Formula, Space group, System, Theory, Remark, Result
tetragonal Au2MoMg, P4/mmm, using the MgMoIr2 cell parameters, PBEsol+DMFT, -, largest paramagnetic-state d-shell local moment at long times 0.164 μ_B; maximum instantaneous local moment of a d shell 1.801 μ_B; mass enhancement factor 1.115
RbScGeBr3Cl3, P1, -, DFT (PBEsol), -, average electronic part of the relative permittivity 3.550; orientationally averaged refractive index in the long-wavelength limit 1.884
orthorhombic Cu4BaAs2, Cmmm, "(100) biaxial strain, ε = -1.2%", r2SCAN meta-GGA, doubtful, strain energy 2.218 meV atom⁻¹
1T-PdSe2, -, at p = 5 GPa, r2SCAN meta-GGA, doubtful, mean magnitude of the group velocity on the Fermi surface 5.809 10⁵ m/s